| Compound | Case | Functional | Remark | ΔE$_B$(Zn 2p) with respect to the pristine-film Zn average [eV] |
|---|---|---|---|---|
| amorphous InGaZnO4 of low density (5.24 g/cm³) | Zn atom (neighbours O at 1.93, 1.96 and 2.00 Å; H at 1.62 Å; nearest metal Ga at 2.95 Å; 1.62 Å from the defect) at an O vacancy holding one H (charge +1; as H on metal; the missing O was bonded to 1 Ga and 2 Zn; nearest metals Ga at 1.6 Å, Zn at 2.0 Å, Zn at 2.1 Å, Zn at 3.4 Å and Ga at 3.6 Å) | HSE06 ΔSCF on r2SCAN geometries | not checked against measurements; a learned potential made the glass; without the cell's charged background, about 0.2 eV higher per unit of positive charge | 0.12 |